DFT results

θ-Al2O3 [C2/m], interstitial H, charge 0, spin 1/2, about Cs symmetry by PBEsol on HSE06 geometries (remark: this charge is never the stable one) -> total spin population on the Al atoms 0.09 electrons, total spin population on the H atoms 0.50 electrons, total spin population on the O atoms 0.41 electrons
wurtzite AlN [P63mc], Al on N's site, charge +3, spin 1/2, about C1 symmetry by r2SCAN on HSE06 geometries (remark: this charge is never the stable one) -> total spin population on the Al atoms 0.71 electrons, total spin population on the N atoms 0.29 electrons
β-Si$_{3}$N$_{4}$, defect pair of a C dopant on a N site and an Al dopant on a Si site, q = +1, S = 1/2, 3-fold coordinated N site with a mean Si–N distance of 1.73 Å, approximate C1 symmetry by r2SCAN on HSE06 geometries -> total spin population on the Al atoms 0.06 electrons, total spin population on the C atoms 0.58 electrons, total spin population on the N atoms 0.31 electrons, total spin population on the Si atoms 0.05 electrons
monoclinic Ga$_{2}$O$_{3}$, defect pair of a Ga monovacancy and an Al dopant on a Ga site, charge -1, spin 1, on the Ga site with 4 O at a mean 1.84 Å and the Ga site with 4 O at a mean 1.84 Å, about C2h symmetry by r2SCAN on HSE06 geometries -> total spin population on the Al atoms 0.00 electrons, total spin population on the Ga atoms -0.04 electrons, total spin population on the O atoms 2.04 electrons
m-HfO$_{2}$, defect pair of an O monovacancy and an Al dopant on a Hf site, q = +2, S = 1/2, 3-fold coordinated O site with a mean Hf–O distance of 2.08 Å, approximate C1 symmetry by DD-PBE0 on HSE06 geometries -> total spin population on the Al atoms -0.01 electrons, total spin population on the Hf atoms -0.01 electrons, total spin population on the O atoms 1.02 electrons
diamond cubic Si [Fd-3m], Al on Si's site next to interstitial Fe, charge 0, spin 3/2, about Cs symmetry by DD-PBE0 on HSE06 geometries -> total spin population on the Al atoms 0.06 electrons, total spin population on the Fe atoms 2.54 electrons, total spin population on the Si atoms 0.39 electrons